Computed values

elementary step CH₂CNH* → CH₂CN* + H* on the Ni-terminated (100) surface of δ-Ni₂Si (axes b < a < c) by harmonic transition-state theory on r2SCAN+rVV10//rev-vdW-DF2 (remark: the same calculation in rev-vdW-DF2 missed its lab check on barriers) => log10 of the forward rate constant in s⁻¹ (200 °C) 3.2, log10 of the forward rate constant in s⁻¹ (300 °C) 5.1, log10 of the forward rate constant in s⁻¹ (400 °C) 6.5, log10 of the backward rate constant in s⁻¹ (300 °C, per site at unit coverages) 3.6, log10 of the reaction probability per collision from the gas (300 °C) 0.0
a-InZnO (In:Zn = 1:2), H atom (neighbours Zn at 1.69 Å (which has 4 O), In at 2.06 Å (5 O); nearest O at 2.23 and 2.48 Å) with the most spin in its sphere at interstitial H (charge 0; as H on metal; nearest metals Zn at 1.7 Å, In at 2.1 Å, In at 2.5 Å, Zn at 2.9 Å and Zn at 3.0 Å) by HSE06 on r2SCAN geometries (remark: a learned potential made the glass; the structure isn't a minimum in HSE06; this form is never the stable one in HSE06) => isotropic ¹H hyperfine coupling 755 MHz, principal ¹H hyperfine value (smallest in size) 753 MHz, principal ¹H hyperfine value (middle in size) 755 MHz, principal ¹H hyperfine value (largest in size) 757 MHz